DFT-HSE06 gives the (100) facet of BiSb3S6 (space group P21/m, no. 11) (Sb-terminated, with 2 S, Sb and S beneath, from the bulk band edges) a VBM depth below vacuum of 5.4 eV. DFT-HSE06 gives the (110) facet of AlInN2 (space group Pna21, no. 33) (InN-terminated, with InN beneath, from the bulk band edges) a VBM depth below vacuum of 6.0 eV. DFT-HSE06 predicts that the (10-10) surface of La4Ge3S12 (space group R3c) (ending in Ge over LaS, from the bulk band edges) has a VBM depth below vacuum of 5.8 eV. r2SCAN+U gives the (10-14) facet of NiMgO3 (space group R-3, no. 148) (O-terminated, with 2 O beneath, from the bulk band edges) a VBM depth below vacuum of 7.6 eV.